Relaxed structures from a DFT study of these cases:
- solid Hf(C11H20N3)(iPr-guan)(NMe2)2 (C11H20N3 has SMILES CC(C)(C)n1ccn(C(C)(C)C)c1=[N-]); molecular crystal, hypothetical packing copied from the Ti analogue
- gaseous Hf(C11H20N3)(iPr-guan)(NMe2)2 (C11H20N3 has SMILES CC(C)(C)n1ccn(C(C)(C)C)c1=[N-]); hypothetical packing copied from the Ti analogue

They can include metastable forms, forms that only their symmetry keeps from distorting, and reference structures, such as a clean host or a free molecule. Many lattices were held, and may come from another functional.

The crystal (HfC24H52N8), relaxed in rev-vdW-DF2 with the lattice free:
{"group": "P2_12_12_1", "cell": {"a": 11.362, "b": 14.369, "c": 18.121}, "sites": [["C", "4a", 0.0052, 0.791, 0.5872], ["C", "4a", 0.0083, 0.4628, 0.1507], ["C", "4a", 0.0101, 0.351, 0.6002], ["C", "4a", 0.0132, 0.7329, 0.0843], ["C", "4a", 0.0249, 0.0213, 0.8749], ["C", "4a", 0.0348, 0.9655, 0.575], ["C", "4a", 0.0481, 0.8938, 0.7356], ["C", "4a", 0.0539, 0.6546, 0.3627], ["C", "4a", 0.08, 0.9237, 0.8742], ["C", "4a", 0.091, 0.8727, 0.5978], ["C", "4a", 0.1239, 0.6322, 0.7922], ["C", "4a", 0.1332, 0.4721, 0.1194], ["C", "4a", 0.1597, 0.6458, 0.0115], ["C", "4a", 0.1623, 0.6364, 0.1474], ["C", "4a", 0.1759, 0.3784, 0.3308], ["C", "4a", 0.1855, 0.9229, 0.9269], ["C", "4a", 0.19, 0.7916, 0.2052], ["C", "4a", 0.1992, 0.3802, 0.1254], ["C", "4a", 0.2001, 0.8566, 0.5497], ["C", "4a", 0.2014, 0.585, 0.4369], ["C", "4a", 0.2359, 0.1682, 0.6419], ["C", "4a", 0.2378, 0.8902, 0.777], ["C", "4a", 0.2411, 0.8766, 0.703], ["C", "4a", 0.2431, 0.8246, 0.2783], ["H", "4a", 0.0011, 0.5392, 0.5682], ["H", "4a", 0.0046, 0.9606, 0.5174], ["H", "4a", 0.0113, 0.4454, 0.21], ["H", "4a", 0.0157, 0.1093, 0.1125], ["H", "4a", 0.0188, 0.2851, 0.9716], ["H", "4a", 0.0265, 0.6735, 0.3063], ["H", "4a", 0.0294, 0.2323, 0.3614], ["H", "4a", 0.031, 0.7818, 0.9041], ["H", "4a", 0.0404, 0.0286, 0.3559], ["H", "4a", 0.0404, 0.4827, 0.8894], ["H", "4a", 0.0414, 0.9075, 0.3778], ["H", "4a", 0.0424, 0.805, 0.0721], ["H", "4a", 0.044, 0.3708, 0.5454], ["H", "4a", 0.0459, 0.593, 0.774], ["H", "4a", 0.047, 0.7253, 0.6044], ["H", "4a", 0.0529, 0.2136, 0.4578], ["H", "4a", 0.0541, 0.5236, 0.66], ["H", "4a", 0.0545, 0.7196, 0.3965], ["H", "4a", 0.0754, 0.3012, 0.8802], ["H", "4a", 0.0841, 0.3472, 0.6389], ["H", "4a", 0.0883, 0.0737, 0.8554], ["H", "4a", 0.0954, 0.6153, 0.9728], ["H", "4a", 0.0998, 0.0223, 0.5787], ["H", "4a", 0.0999, 0.8212, 0.2012], ["H", "4a", 0.1011, 0.6675, 0.845], ["H", "4a", 0.1019, 0.4261, 0.3428], ["H", "4a", 0.1253, 0.4885, 0.06], ["H", "4a", 0.1353, 0.5392, 0.4646], ["H", "4a", 0.1405, 0.6888, 0.7515], ["H", "4a", 0.1428, 0.1882, 0.6489], ["H", "4a", 0.1434, 0.324, 0.2918], ["H", "4a", 0.151, 0.3259, 0.0948], ["H", "4a", 0.1529, 0.9364, 0.9831], ["H", "4a", 0.1654, 0.2007, 0.7828], ["H", "4a", 0.1718, 0.8528, 0.4916], ["H", "4a", 0.1834, 0.1356, 0.1679], ["H", "4a", 0.1899, 0.1084, 0.3158], ["H", "4a", 0.1935, 0.711, 0.9865], ["H", "4a", 0.1936, 0.7978, 0.3259], ["H", "4a", 0.1985, 0.3412, 0.3828], ["H", "4a", 0.2072, 0.3584, 0.1833], ["H", "4a", 0.2103, 0.648, 0.4722], ["H", "4a", 0.2117, 0.6139, 0.602], ["H", "4a", 0.2138, 0.452, 0.9375], ["H", "4a", 0.2304, 0.8548, 0.9274], ["H", "4a", 0.2342, 0.5978, 0.018], ["H", "4a", 0.2349, 0.8083, 0.0871], ["H", "4a", 0.2362, 0.0859, 0.0544], ["H", "4a", 0.2413, 0.0915, 0.6436], ["H", "4a", 0.2436, 0.9013, 0.2803], ["H", "4a", 0.2445, 0.7908, 0.5632], ["H", "4a", 0.2499, 0.0225, 0.4134], ["Hf", "4a", 0.2338, 0.4313, 0.7702], ["N", "4a", 0.0651, 0.4014, 0.7672], ["N", "4a", 0.1074, 0.6652, 0.083], ["N", "4a", 0.121, 0.9007, 0.7981], ["N", "4a", 0.1264, 0.8783, 0.6768], ["N", "4a", 0.1667, 0.6083, 0.3623], ["N", "4a", 0.1839, 0.6898, 0.2061], ["N", "4a", 0.1978, 0.5469, 0.1569], ["N", "4a", 0.2243, 0.5707, 0.8019]]}

A free molecule (24 C, 52 H, 1 Hf and 8 N atoms), relaxed in rev-vdW-DF2:
85
pbc="F F F"
H -4.849 0.177 -2.556
H -3.995 2.698 -3.062
H 1.82 -0.843 4.45
H 1.781 -2.516 5.063
H 0.336 -1.477 5.233
H -0.71 -3.532 3.964
H 0.82 -4.324 3.487
H -0.297 -3.685 2.235
H 2.356 2.551 -1.472
H 3.841 2.844 -0.527
H 2.373 3.799 -0.189
H 2.603 3.046 2.187
H 4.005 2.042 1.742
H 2.581 1.288 2.525
H 1.936 -1.681 -3.341
H 1.944 0.023 -3.861
H 0.518 -0.64 -3.01
H 4.059 0.19 -0.916
H 3.957 0.477 -2.679
H 4.076 -1.191 -2.06
H 0.886 -3.858 -0.86
H 2.584 -4.411 -0.771
H 2.199 -2.771 -1.377
H 3.818 -1.794 0.417
H 4.151 -3.436 1.033
H 3.528 -2.179 2.137
H 0.308 2.573 2.408
H -1.155 2.59 3.437
H -1.233 1.95 1.768
H -2.251 -0.126 2.664
H -2.101 0.43 4.351
H -1.423 -1.144 3.866
H -4.301 -3.118 -1.254
H -4.454 -2.059 -2.672
H -5.122 -1.551 -1.087
H -1.933 -2.144 -3.021
H -0.833 -1.862 -1.637
H -1.88 -3.305 -1.663
H -1.793 -1.117 0.617
H -2.785 -2.605 0.635
H -3.57 -1.011 0.826
H -2.413 4.051 -3.907
H -2.977 4.651 -2.313
H -1.431 5.212 -2.989
H 0.564 3.682 -3.182
H -0.461 2.512 -4.064
H 0.439 1.993 -2.61
H -0.246 4.625 -0.934
H -0.29 2.966 -0.277
H -1.75 3.994 -0.204
H 1.742 -3.789 1.47
H 0.316 0.731 4.114
N -0.682 0.556 -0.846
C -3.901 0.632 -2.309
C -3.474 1.894 -2.561
C -1.799 0.826 -1.432
N -2.895 -0.036 -1.622
N -2.198 2.033 -2.031
N 0.767 -2.207 3.265
N 2.305 1.777 0.493
N 2.179 -0.247 -1.767
N 1.113 -1.84 0.916
N 0.515 -0.073 2.161
C 1.184 -1.73 4.567
C 0.122 -3.505 3.233
C 2.732 2.782 -0.464
C 2.893 2.045 1.79
C 1.617 -0.656 -3.043
C 3.627 -0.193 -1.854
C 1.919 -3.542 -0.645
C 3.467 -2.575 1.11
C -0.605 2.02 2.671
C -1.585 -0.108 3.539
C -4.288 -2.069 -1.584
C -1.821 -2.238 -1.929
C -2.755 -1.551 0.317
C -2.095 4.341 -2.894
C -0.116 2.824 -3.065
C -0.872 3.727 -0.812
C 2.026 -2.983 0.771
C -0.278 0.616 3.183
C -2.933 -1.464 -1.205
C -1.317 3.222 -2.193
C 0.783 -1.38 2.149
Hf 1.077 0.177 -0.045

A free molecule (24 C, 52 H, 1 Hf and 8 N atoms), relaxed in rev-vdW-DF2:
85
pbc="F F F"
H 1.527 -1.578 -5.199
H 0.881 1.052 -5.218
H 1.648 2.707 3.75
H 0.742 4.235 3.871
H 2.096 4.095 2.713
H 0.205 4.819 1.037
H -1.11 4.665 2.236
H -1.115 3.644 0.761
H 2.028 -2.57 3.244
H 0.439 -2.744 4.034
H 1.041 -1.117 3.585
H -0.311 -4.263 2.32
H 1.229 -4.136 1.428
H -0.317 -3.749 0.611
H -4.102 -1.003 -0.412
H -3.348 -2.484 -1.052
H -2.602 -0.893 -1.385
H -3.943 -1.967 1.901
H -2.347 -2.56 2.461
H -3.231 -3.428 1.17
H -3.366 2.337 0.492
H -4.439 2.043 1.892
H -3.707 0.668 1.013
H -2.76 -0.187 3.267
H -3.439 1.225 4.123
H -1.688 0.881 4.216
H 3.281 -0.366 3.054
H 2.889 1.177 3.837
H 4.34 1.047 2.808
H 2.533 0.573 -0.461
H 2.936 -0.756 0.648
H 4.126 0.543 0.356
H 1.756 -4.74 -3.515
H 2.618 -3.339 -4.188
H 0.944 -3.711 -4.715
H 3.061 -2.54 -1.845
H 1.733 -2.366 -0.663
H 2.227 -3.99 -1.217
H -0.734 -2.848 -1.473
H -0.187 -4.481 -1.955
H -0.975 -3.412 -3.15
H 1.008 3.115 -4.284
H -0.666 2.661 -4.744
H -0.379 3.982 -3.59
H 0.492 3.597 -1.324
H 1.859 2.626 -1.942
H 0.755 1.936 -0.714
H -1.92 2.952 -1.985
H -1.631 1.307 -1.355
H -2.19 1.537 -3.041
H -2.167 2.755 2.649
H 2.61 2.185 1.466
N 0.097 -0.499 -1.044
C 1.146 -0.969 -4.391
C 0.822 0.347 -4.401
C 0.429 -0.435 -2.287
N 0.917 -1.462 -3.114
N 0.383 0.693 -3.129
N 0.299 3.068 2.191
N 0.344 -2.269 1.965
N -2.303 -1.608 0.579
N -1.13 1.243 1.599
N 1.059 0.794 1.835
C 1.252 3.546 3.172
C -0.476 4.099 1.527
C 0.989 -2.166 3.258
C 0.232 -3.658 1.561
C -3.12 -1.486 -0.616
C -2.981 -2.421 1.571
C -3.533 1.694 1.371
C -2.569 0.86 3.554
C 3.292 0.726 2.919
C 3.052 0.326 0.474
C 1.633 -3.702 -3.857
C 2.087 -2.943 -1.526
C -0.291 -3.436 -2.287
C -0.022 2.994 -3.915
C 0.812 2.58 -1.6
C -1.551 1.947 -2.242
C -2.325 1.717 2.304
C 2.482 1.103 1.668
C 1.083 -2.878 -2.688
C -0.093 2.041 -2.717
C 0.102 1.723 1.907
Hf -0.448 -0.704 0.843
